[transition-state theory on rev-vdW-DF2//r²SCAN+rVV10] a-HfO2 with a surface OH coverage of 6.7 per nm², tetrakis(dimethylamido)hafnium adsorbed on a full inhibitor layer of 1-hexyne (bound by BuCCH + OH* → C6H9* + H2O; 5.0 per nm²), less one molecule per cell,, 1.19 nm² cell, gas at 10 Pa (remark: not checked against measurements; one patch of a glass that a learned potential made; with estimated vibrations): log10 of the equilibrium fractional coverage by the intact molecule, ignoring reactions (250 °C) = -9.4
[transition-state theory on r²SCAN+rVV10] clean TiN(100), tricarbonyl(cycloheptatriene)molybdenum adsorbed on a full inhibitor layer of trimethoxy(propyl)silane (bound by Si(nPr)(OMe)3 → SiC5H13O2* + CH3O*; 1.7 per nm²), less one molecule per cell,, 1.78 nm² cell, gas at 10 Pa (remark: not checked against measurements; with estimated vibrations): log10 of the equilibrium fractional coverage by the intact molecule, ignoring reactions (250 °C) = 0.0
[transition-state theory on r²SCAN+rVV10] bare W(110), H2 adsorbed on a full inhibitor layer of C6H6 (bound by C6H6 → C6H5* + ½ H2; 2.7 per nm²), 1.48 nm² cell, gas at 10 Pa (remark: this method missed its lab check on layers' densities and losses): log10 of the equilibrium fractional coverage by the intact molecule, ignoring reactions (250 °C) = -7.9
[transition-state theory on HSE06-D3(BJ)//r²SCAN+rVV10] amorphous Al2O3 with no terminating surface groups, tetrakis(tert-butoxo)hafnium adsorbed, 1.11 nm² cell, gas at 10 Pa (remark: not checked against measurements; crowded by its periodic images; one patch of a glass that a learned potential made): log10 of the equilibrium fractional coverage by the intact molecule, ignoring reactions (250 °C) = 0.0
[transition-state theory on ωB97M-V//r²SCAN+rVV10] amorphous SiO2 with 4.1 OH per nm², tetrakis(dimethylamido)hafnium adsorbed on a full inhibitor layer of octylphosphonic acid (bound by OctPO3H2 + OH* → PC8H18O3* + H2O; 4.1 per nm²), 1.45 nm² cell, gas at 10 Pa (remark: not checked against measurements; one patch of a glass that a learned potential made; the slab has a lower form; with estimated vibrations): log10 of the equilibrium fractional coverage by the intact molecule, ignoring reactions (250 °C) = -6.9
[transition-state theory on optB88-vdW//r²SCAN+rVV10] bare Mo(110), MoF6 adsorbed on a full inhibitor layer of ethanol (bound by EtOH → C2H5O* + ½ H2; 5.9 per nm²), less one molecule per cell,, 1.54 nm² cell, gas at 10 Pa (remark: not checked against measurements; the inhibitors move aside, over an unknown barrier; the reference layer relaxed to a lower form; with estimated vibrations): log10 of the equilibrium fractional coverage by the intact molecule, ignoring reactions (400 °C) = 0.0
[transition-state theory on rev-vdW-DF2//r²SCAN+rVV10] bare Ru(0001), bis(ethylcyclopentadienyl)ruthenium adsorbed on a full inhibitor layer of butylsilane (bound by SiH3(nBu) → SiC4H10* + H2; 6.3 per nm²), less one molecule per cell,, 1.57 nm² cell, gas at 10 Pa (remark: not checked against measurements; the reference layer relaxed to a lower form; with estimated vibrations): log10 of the equilibrium fractional coverage by the intact molecule, ignoring reactions (250 °C) = -9.5
[transition-state theory on rev-vdW-DF2//r²SCAN+rVV10] Si(100)-(2×1), with one H on each dimer atom, carrying the product of Ru(PhEt)(Et-chd) → Ru(PhEt)* + Et-chd, H2 adsorbed, 1.18 nm² cell, gas at 10 Pa (remark: not checked against measurements; the precursor's own reaction is doubtful): log10 of the equilibrium fractional coverage by the intact molecule, ignoring reactions (250 °C) = -7.3
[transition-state theory on optB88-vdW//r²SCAN+rVV10] bare Cu(111), bis(ethylcyclopentadienyl)ruthenium adsorbed on a full inhibitor layer of 1-hexene (bound by BuCHCH2 → C6H11* + ½ H2; 2.7 per nm²), less one molecule per cell,, 1.48 nm² cell, gas at 10 Pa (remark: not checked against measurements; the inhibitors move aside, over an unknown barrier; with estimated vibrations): log10 of the equilibrium fractional coverage by the intact molecule, ignoring reactions (250 °C) = -1.6